Simulation summary

A gain peak (mostly the antisymmetric deformation of CH3 bonded to O) in the infrared difference spectrum (after less before, reacting groups only, field normal to the surface, 20 cm-1 line width) of the step Hf-O-H* + Ti(OMe)4 → Hf-O-Ti(OMe)3* + MeOH (earlier: HfCl4 binds at O-H and loses Cl as HCl, then H2O replaces the grafted group's Cl with OH, releasing HCl (three times)) on α-cristobalite SiO₂(101) surface with 4.9 single silanol groups per nm² (supercell cross-section 1.6 nm²) was studied in r2SCAN+rVV10 (remark: not checked against measurements; the product may have lower forms), where its gain in integrated IR intensity per cell, taken as that of one line of matching height equals 9.0 km/mol.